Computed values

- monoclinic Ba<sub>2</sub>LaHfO<sub>6</sub> (C2/m, No. 12): DFT-r2SCAN elastic tensor component C<sub>11</sub> 175 GPa, elastic tensor component C<sub>12</sub> 64.4 GPa, elastic tensor component C<sub>13</sub> 87.2 GPa, elastic tensor component C<sub>22</sub> 171 GPa, elastic tensor component C<sub>23</sub> 80.8 GPa, elastic tensor component C<sub>33</sub> 173 GPa
- trigonal ordered Ba<sub>0.5</sub>Sr<sub>0.5</sub>CuAs (P-3m1, No. 164): DFT-HSE06 calculated band gap E<sub>g</sub> 0.23 eV
- monoclinic IrCu<sub>2</sub>Zn<sub>2</sub> (C2/c, No. 15): DFT-r2SCAN absorption cross section per particle volume (C<sub>abs</sub>/V) for a small sphere immersed in water, 400 to 700 nm 18 μm²/μm³, absorption cross section per particle volume (C<sub>abs</sub>/V) for a small sphere immersed in water, 700 to 1350 nm 4.5 μm²/μm³
- orthorhombic YCu<sub>4</sub>Si<sub>2</sub> (Cmmm, No. 65): DFT-r2SCAN first-neighbor distance r(Cu–Si) 2.33 Å, first-neighbor distance r(Y–Si) 3.06 Å
- monoclinic Ag<sub>5</sub>Ga (C2/m, No. 12): DFT-r2SCAN elastic tensor component C<sub>44</sub> 16.2 GPa, elastic tensor component C<sub>55</sub> 20.9 GPa, elastic tensor component C<sub>66</sub> 27.8 GPa, elastic tensor component C<sub>15</sub> 13.5 GPa, elastic tensor component C<sub>25</sub> -14.7 GPa, elastic tensor component C<sub>35</sub> 1.9 GPa
- YCu3O2(SeO3)2Cl (Pmmn): r²SCAN+U heat of formation -1.46 eV atom⁻¹
- tetragonal Cr<sub>8</sub>Co (I4/mmm, No. 139): DFT-r2SCAN heat of formation 0.07 eV atom⁻¹
- Mn3SiS2F6 (C2): r²SCAN+U K<sub>0</sub> 64 GPa